Simulation summary

tetragonal InAl4P5 [I-4, #82]
functional: PET-OMat-S (machine-learned potential)
GH: 43.70 GPa
Hill-averaged Young's modulus: 110.2 GPa
C11: 126.1 GPa
C12: 47.32 GPa
C13: 57.15 GPa
C33: 117.5 GPa